DFT results

Compound	Space group	System	Functional	Remark	Result
monoclinic ZrO$_{2}$	-	hydrogen in an interstitial position complexed with hydrogen in an interstitial position, charge 0, atom: Zr with 2 H at 2.06 to 2.11 Å and 7 O at 2.09 to 2.27 Å, 2.1 Å from the defect	r²SCAN ΔSCF	such values missed their lab check, which had only other elements	Zr 3d core-level binding energy shift from the defect-free crystal -0.01 eV; Zr 3d initial-state CLS vs. defect-free bulk 0.05 eV; ΔE$_{B}$(Zr 3d) due to final-state effects (vs. the pristine host) -0.06 eV
gas-phase dissociative ionization e⁻ + CoCl2(NCMe) → CoCl(NCMe)⁺ + Cl + 2 e⁻	-	NCMe: acetonitrile	ωB97M-V//ωB97X-D3(BJ)	not checked against measurements	thermodynamic energy threshold E$_{thr}$ at 0 K 10.61 eV
clean (100)-oriented TiC surface	-	surface Ti atom (bonded to 6 C; 2.2 Å below the surface's top heavy atom; one of 13 alike)	RPBE ΔSCF on r²SCAN+rVV10 geometries	its lab check passed, but had no case like this; its calibration, in a metal, may not carry over	Ti 2p3/2 BE (vs. E$_{F}$, one-point calibration to experiment) 454.34 eV
t-Hf$_{0.5}$Zr$_{0.5}$O$_{2}$ (space group P42/nmc) with 3.12% Ca on cation sites, 1.56% compensating V_O and 1.56% uncompensated V_O, each per O site	-	no applied stress, one SQS realization with cell contents Zr$_{16}$Hf$_{15}$CaO$_{62}$	r2SCAN	the same calculation in r2SCAN+rVV10 missed its lab check	ΔE relative to the polar Pca2_1 phase 33.9 meV per formula unit
hydrogenated amorphous silicon nitride (SiN:H) with 20% H (modelled as Si44N62H26)	-	reaction Si-H + H2O → Si-OH + H2 of one molecule with one Si-H bond, at one 1.48 Å bond picked for a low transition state, with the attacked Si bonded to 1 H and 3 N, and the leaving H to 1 Si	rev-vdW-DF2 on r²SCAN+rVV10 geometries	not checked against measurements; the glass is a bond-switching model	insertion energy of the intact molecule from the gas phase to a site beside the bond in the empty glass -0.78 eV
cubic Al	Fm$\bar{3}$m	free-standing [110] nanowire (d = 0.66 nm), 6-atom repeat unit	r2SCAN	-	broken-bond fraction of the ideal bulk-truncated structure (bulk bonds ≤ 3.38 Å) 39 %; proportion of under-coordinated atoms in the unrelaxed, as-cut geometry 100 %
hexagonal Os	P6$_{3}$/mmc	free-standing [0001] nanowire (d = 1.5 nm), 54-atom repeat unit	RPBE on rescaled r²SCAN geometries	not checked against measurements	excess energy with respect to bulk at 0 K 0.853 eV per atom; energy relative to bulk, normalised to the nominal surface area (T = 0 K) 3.58 J m⁻²
an isolated pair of neutral Cd and Sn atoms	-	lowest electronic state found, relative to the separate atoms	scalar-relativistic r²SCAN	not checked against measurements	interatomic potential at 0.35 Å 9056.8 eV; interatomic potential at 0.4 Å 6272.4 eV; interatomic potential at 0.45 Å 4549.7 eV; interatomic potential at 0.5 Å 3392.0 eV; interatomic potential at 0.6 Å 1932.1 eV; interatomic potential at 0.7 Å 1113.3 eV
hexagonal GaN	-	hydrogen in an interstitial position complexed with a native nitrogen interstitial, charge 0, C1 symmetry, local vibrational mode: the highest of 8, mainly a stretch of N-H	r2SCAN	-	KE(defect H)/KE(mode) 0.94; normalized kinetic energy distribution (KED) weight in the mode for a neighboring N atom 1.02 Å away from the defect's H 0.06; vibration angle of the defect's H atom with respect to the c-axis 85 deg
non-crystalline Ga$_{2}$O$_{3}$	-	O atom (bonded to 3 Ga; 3.94 Å from the defect) at an O vacancy (charge +2; the missing O was bonded to 3 Ga; nearest metals Ga at 1.8 Å, Ga at 2.2 Å, Ga at 2.4 Å, Ga at 2.4 Å and Ga at 3.2 Å)	r2SCAN	not checked against measurements; a learned potential made the glass; includes a lasting rearrangement of the glass; without the cell's charged background, about 0.2 eV higher per unit of positive charge; with the core hole its sign may differ	O 1s XPS binding energy shift (initial-state approximation) referenced to the mean of all O sites in the defect-free film 0.26 eV; change in the atom's initial-state O 1s binding energy on introducing the defect 0.47 eV
Σ3 (110)/(114)[1$\bar{1}$0] asymmetric tilt GB in IrAl with the CsCl structure	-	-	PBEsol with spin–orbit coupling + Landauer transport	the same calculation in r2SCAN missed its lab check on pure metals' clean boundaries	ASR (area-specific resistance) 9.89 fΩ m²; average reflection probability R for electrons incident from the (110) grain 75.0 %; average reflection probability R for electrons incident from the (114) grain 75.7 %; Landauer conductance per unit cross-sectional area 0.07617 ×10¹⁵ S/m²
amorphous InGaZnO_x (In/Ga/Zn molar ratio 1/2/1)	-	In atom (bonded to 6 O at 2.05 to 2.47 Å), defect-free quenched configuration #4	r²SCAN with semicore states	such values missed their lab check, which had only other elements; a learned potential made the glass; the sign means little, as η is near 1	¹¹⁵In quadrupolar coupling constant C_Q 172 MHz
InGaZnO4	P2/m	Al on Ga's site next to interstitial O, Ga and Zn ordered in rows, charge -2	r2SCAN	such values missed their lab check	O 1s binding energy shift relative to defect-free bulk in the initial-state approximation (single atom 0.9 Å from the defect centre) -1.81 eV; O 1s binding energy shift relative to defect-free bulk in the initial-state approximation (single atom 1.9 Å from the defect centre) -2.12 eV; O 1s binding energy shift relative to defect-free bulk in the initial-state approximation (single atom 2.2 Å from the defect centre) -0.49 eV; initial-state O 1s core-level binding-energy shift relative to the perfect crystal (single atom 3.0 Å from the defect center, lower value of the 2 inequivalent sites at that distance) -1.22 eV; O 1s BE shift vs. defect-free bulk in the initial-state approximation (single atom 3.0 Å from the defect centre, higher-valued of 2 environments at this distance) -0.77 eV; O 1s E$_{B}$(defective) − E$_{B}$(pristine), initial state only, single atom, 3rd highest value of 3 kinds of site at 3.2 Å from the defect centre -1.45 eV
boron at the coincidence-lattice interface of rhodium (111) with the nitrogen-terminated (111) face of TiN	-	1.00 nm² of interface per solute atom, surface cell ratio 16:13, relative rotation 13.9°, residual TiN strain -0.4% / -0.4%	RPBE	the same calculation in r2SCAN missed its lab check; an idealized interface, with no sites tried inside the TiN	Rice-Wang change in cleavage work per impurity atom (negative when embrittling), impurity left on the Rh side of the cleaved interface -0.09 eV
O vacancy near the interface of monoclinic ZrO$_{2}$(001) on amorphous SiO$_{2}$	-	0.6 Å deep in the a-SiO$_{2}$ layer measured from interface 1, bonded to 1 Si and 1 Zr	HSE06	one site in one model; a metastable level; this method missed its lab check	optical level for charge +2 to +1, above the valence-band maximum of monoclinic ZrO$_{2}$ 5.29 eV; ionic relaxation energy in charge state +1 after a vertical transition from charge state +2 0.80 eV; optical level for charge +1 to +2, above the valence-band maximum of monoclinic ZrO$_{2}$ 3.35 eV; ionic relaxation energy in charge state +2 after a vertical transition from charge state +1 1.14 eV; mass-weighted structural difference between the equilibrium geometries in charge states +2 and +1 2.6 amu^½ Å
clean ($\bar{1}$11)-oriented monoclinic HfO$_{2}$ surface	-	surface O atom (bonded to 2 Hf, and to C of the adsorbate; level with the adsorbate-free surface's top heavy atom) beside intact adsorbed acetic acid, adsorbed at an areal density of 0.76/nm²	HSE06 ΔSCF on r²SCAN+rVV10 geometries	its lab check passed, but had no case like this; at best metastable, as a reacted form is lower	binding energy E$_{b}$ of the oxygen 1s level with respect to the vacuum level of the surface without adsorbates (calibrated to one measured line) 536.61 eV; ΔE$_{B}$(O 1s) relative to the substrate line 1.12 eV
O vacancy near the interface of orthorhombic HfO$_{2}$(100) on amorphous SiO$_{2}$	-	0.3 Å into the orthorhombic HfO2 from interface 1, total charge +1, reaction: H in the O vacancy → the vacancy + H on a nearby anion	r2SCAN	one path at one site in one model; not checked against measurements	activation energy of the forward reaction 1.27 eV; back-reaction barrier, E$_{b}$,rev 0.68 eV; energy change of the reaction (products minus reactants) 0.59 eV
dissociation of CrO$_{2}$I$_{2}$ into CrO$_{2}$I and I in the gas phase	-	-	B2GP-PLYP-D3(BJ)//ωB97X-D3(BJ)	not checked against measurements; the double hybrid and the other functionals disagree; spin-contaminated	bond dissociation energy (BDE) at 0 K 5.37 eV
tetragonal In$_{2}$Pd$_{8}$Se	P4/mmm	r2SCAN lattice parameters and atomic positions	r²SCAN with spin–orbit coupling	-	resistivity–mean free path product for transport along a, constant-λ approximation 25.7 ×10⁻¹⁶ Ω m²; ρ₀λ product along c (constant mean free path approximation) 39.9 ×10⁻¹⁶ Ω m²; resistivity × mean free path (constant MFP, based on direction-averaged conductivity) 29.1 ×10⁻¹⁶ Ω m²
gas-phase reaction CHCCHCO → CHCCH + CO	-	-	optB88-vdW//PBE0-D3(BJ)	not checked against measurements	Δ$_{r}$H(298 K) 234.1 kJ/mol
PSG with a 1:8 P:Si atomic ratio (modeled as Si$_{32}$P$_{4}$O$_{74}$)	-	reaction Si-O + HCl → Si-Cl + H-O of one molecule with one Si-O bond, one bond chosen for product stability, 1.63 Å long, coordination 4 O at the attacked Si and 2 Si at the leaving O, angle at that O 137°	rev-vdW-DF2 on r²SCAN+rVV10 geometries	the same calculation in r2SCAN+rVV10 missed its lab check on reaction energies; the glass is a bond-switching model	energy of reaction from the separated gas molecule and glass, negative when energetically favored -0.18 eV
three-step thermal Mo ALD (Mo(acac)3 → HI → H$_{2}$) on Mo(110)	-	doses: 10 Pa for 2 s then 100 Pa for 10 s then 100 Pa for 10 s, with 5 s purges, acac: acetylacetonate	a mean-field microkinetic model on optB88-vdW//rev-vdW-DF2 (worse than guessing on published processes)	this model missed its lab check; the precursor already loosens a ligand as it lands; the model has no sink for the precursor's carbon, so any that stays limits growth; no growth of Mo, with solid C favoured; that may be false, as this functional puts deposition too far uphill	net Mo atom uptake per ALD cycle at 100 °C 0.00 atoms/nm²; net Mo atom uptake per ALD cycle at 300 °C 0.00 atoms/nm²; net Mo atom uptake per ALD cycle at 400 °C 0.00 atoms/nm²
dissociative ionization of gas-phase CrO$_{2}$Br$_{2}$ by electron impact to give CrO$_{2}$Br⁺ + Br + 2e⁻	-	-	CCSD(T)//ωB97X-D3(BJ)	not checked against measurements; some of this molecule's thresholds have a large triples correction; a ground state's spin is unsure	thermodynamic energy threshold E$_{thr}$ at 0 K 12.73 eV
reaction [TaO(OH)$_{3}$(H$_{2}$O)$_{2}$] + C$_{2}$H$_{4}$O$_{3}$ ⇌ [Ta(C$_{2}$H$_{2}$O$_{3}$)(OH)$_{3}$(H$_{2}$O)] + 2 H$_{2}$O in aqueous solution	-	ligand, in any protonation state: glycolate	r²SCAN-D4/SMD//B3LYP-D4 with no outer waters	not checked against measurements, and ωB97M-V/SMD's mean absolute error on binding constants is 8.1 log units	decimal logarithm of the equilibrium constant K at 25 °C 10.4